- transition state of the gas-phase oxidative addition IrCp(CO) + SiH4 → IrH(SiH3)Cp(CO), on the triplet surface: ωB97X-D3(BJ) Si-H distance (breaking bond) 1.67 Å, Mayer bond index of the breaking Si···H bond 0.61, length of the forming Ir–Si bond 2.40 Å, MBO(Ir···Si) for the bond being formed 0.60, length of the forming Ir–H bond 1.75 Å, MBO(Ir···H) for the bond being formed 0.37
- first transition state in the aqueous oxidation of the Si-H bond of Si(SiH3)(CH3)(OH)-H (a cluster model of silicon with carbon) by peracetic acid, 3 further explicit waters, etchant at 1 mol/L, multistep oxidation; at this point: Si-O forms: B3LYP-D4/C-PCM length of the Si–H bond to the leaving group 1.514 Å, imaginary frequency magnitude 71 cm-1, length of the forming Si–O bond 2.425 Å, entering group–reaction centre–leaving group angle 170 °
- the gas-phase abstraction SiH2I2 + CH3 → SiHI2 + CH4: ωB97X-D3(BJ) r(Si–H) of the reacting bond in the first reactant 1.48 Å, Mayer bond index for the Si-H bond that reacts in the first reactant 0.94, Hirshfeld charge of Si in the first reactant 0.24 e
- first transition state in the aqueous oxidation of the Si-H bond of Si(OSiH3)(SiH3)2-H (a cluster model of silicon's native oxide) by H2O2, 3 further explicit waters, etchant at 1 mol/L, multistep oxidation; at this point: Si-O forms and 2 H transfers: B3LYP-D4/C-PCM length of the Si–H bond to the leaving group 1.493 Å, imaginary frequency magnitude 528 cm-1, length of the forming Si–O bond 1.926 Å, entering group–reaction centre–leaving group angle 86 °
- gaseous SiHF2⁻, singlet, anion of: difluorosilyl radical: ωB97X-D3(BJ) Si–H distance 1.565 Å, distance from central Si to ligand F 1.688 Å, F–Si–F valence angle 98 °, minimum F-Si-H angle 95 °, widest F–Si–H angle 96 °
- first transition state in the aqueous cleavage of the Si-H bond of Si(OSiH3)3-H (a cluster model of silicon's native oxide) by HO2⁻ (keeping its O-O bond), 3 further explicit waters, etchant at 1 mol/L, associative path; at this point: Si-O forms: B3LYP-D4/C-PCM length of the Si–H bond to the leaving group 1.459 Å, imaginary frequency magnitude 69 cm-1, length of the forming Si–O bond 2.665 Å, entering group–reaction centre–leaving group angle 72 °
- gas-phase SiHCl3···AlCl3 adduct formed prior to ligand exchange to SiCl4 and AlHCl2, singlet spin state: ωB97X-D3(BJ) r(Si–H) of the scissile bond 1.46 Å, Mayer bond order of the Si–H bond broken in the reaction 0.94, r(Al–Cl) of the scissile bond 2.10 Å, Mayer bond order of the Al–Cl bond broken in the reaction 1.16, Si-Cl bond distance (bond that forms during the reaction) 3.53 Å, MBO(Si–Cl) for the bond formed during the reaction 0.04
- gaseous SiHFBr⁻, singlet, anion of: bromofluorosilyl radical: ωB97X-D3(BJ) Si–H distance 1.541 Å, Si–F distance 1.675 Å, Si–Br distance 2.427 Å, θ(Br–Si–F) 98 °, θ(Br–Si–H) 91 °, θ(F–Si–H) 96 °
- third transition state in the aqueous cleavage of the Si-H bond of Si(GeH3)2(OH)-H (a cluster model of SiGe) by F⁻, 3 further explicit waters, etchant at 1 mol/L, associative path; at this point: 2 H transfers: B3LYP-D4/C-PCM length of the Si–H bond to the leaving group 4.885 Å, imaginary frequency magnitude 972 cm-1
- the gas-phase ligand exchange SiHCl3 + Zn(C2H5)2 → SiCl3CH2CH3 + ZnH(C2H5): ωB97X-D3(BJ) r(Si–H) of the reacting bond in the first reactant 1.47 Å, Mayer bond index for the Si-H bond that reacts in the first reactant 0.94, Hirshfeld charge of Si in the first reactant 0.35 e, R_Zn–C (reacting bond in reactant 2) 1.96 Å, Mayer bond order in reactant 2 of the Zn–C bond involved in the reaction 0.97, zinc partial charge in reactant 2 (Hirshfeld scheme) 0.48 e
- first intermediate in the aqueous oxidation of the Si-H bond of Si(OH)3-H by peracetic acid, 3 further explicit waters, etchant at 1 mol/L, multistep oxidation; at this point: adduct: B3LYP-D4/C-PCM length of the Si–H bond to the leaving group 1.480 Å
- SiH2I2 + CH3 → SiHI2 + CH4 TS (abstraction, gas phase), on the doublet potential energy surface: ωB97X-D3(BJ) Si-H distance (breaking bond) 1.57 Å, Mayer bond index of the breaking Si···H bond 0.75, length of the forming C–H bond 1.64 Å, MBO(C···H) for the bond being formed 0.26
- SiH2I2 + SiH2Cl2 → SiHClI2 + SiH3Cl ligand-exchange transition state in the gas phase, singlet pathway: ωB97X-D3(BJ) Si-H distance (breaking bond) 1.58 Å, Mayer bond index of the breaking Si···H bond 0.50, Si-Cl distance (breaking bond) 2.37 Å, Mayer bond index of the breaking Si···Cl bond 0.60, length of the forming Si–Cl bond 2.46 Å, MBO(Si···Cl) for the bond being formed 0.54
- gas-phase oxidative addition Ru(CH3)Cp(CO) + SiH2Cl2 → RuH(SiHCl2)(CH3)Cp(CO): ωB97X-D3(BJ) (remark: the bond is only partly broken in the product) Si···H separation in the product after cleavage of this bond 1.91 Å, Mayer bond order of the broken Si-H bond in the product 0.28, r_Ru–Si (new bond, product geometry) 2.31 Å, Ru–Si Mayer bond order in the product (new bond) 0.86, r_Ru–H (new bond, product geometry) 1.60 Å, Ru–H Mayer bond order in the product (new bond) 0.62
- the first transition state in the aqueous oxidation of the Si-H bond of Si-H at a corner of a ten-atom cage cut from silicon and capped with H, as on a (111) face (a cluster model of silicon) by H2O2, 3 further explicit waters, etchant at 1 mol/L, multistep oxidation; at this point: Si-O forms and 2 H transfers: B3LYP-D4/C-PCM length of the Si–H bond to the leaving group 1.493 Å, imaginary frequency magnitude 370 cm-1, length of the forming Si–O bond 2.054 Å, entering group–reaction centre–leaving group angle 86 °
- transition state of the gas-phase ligand exchange SiH3N(CH3)2 + Al(CH3)3 → SiH2(CH3)(N(CH3)2) + AlH(CH3)2, singlet pathway: ωB97X-D3(BJ) Si-H distance (breaking bond) 1.63 Å, Mayer bond index of the breaking Si···H bond 0.46, Al-C distance (breaking bond) 2.06 Å, Mayer bond index of the breaking Al···C bond 0.67, length of the forming Si–C bond 2.30 Å, MBO(Si···C) for the bond being formed 0.48